CsMgBi (P4/nmm) | PBEsol+SOC | G$_{H}$: 10.23 GPa | E$_{Hill}$: 25.27 GPa | C11: 39.13 GPa | C12: 6.21 GPa | C13: 9.46 GPa | C33: 19.94 GPa